[N12-SX] ScAgSe2 in R3m, rhombohedral: calculated band gap = 1.65 eV
[HSE] CaSr3S4 in P4/mmm, tetragonal, -1.5% (100) biaxial strain: calculated band gap = 3.33 eV
[HISS] TiAl2 in Pmmn, orthorhombic: calculated band gap = 0.00 eV
[WC] Cd3Hg2S5 in R3m, rhombohedral (remark: doubtful: the gap is so narrow that the bands may be crossed or inverted): calculated band gap = 0.08 eV
[HSE] BaCaOTe in P63mc: calculated band gap = 3.09 eV
[BEEF-vdW] MgZn3S2Se2 in R3m, rhombohedral, under uniaxial strain of -0.5% in the [0001] direction: calculated band gap = 1.46 eV
[HSE] Al5PSb4 in I-4, tetragonal, same cell size and shape as Ga5PSb4: calculated band gap = 1.75 eV
[LDA] Cd6Se5S in P31m, trigonal: calculated band gap = 0.39 eV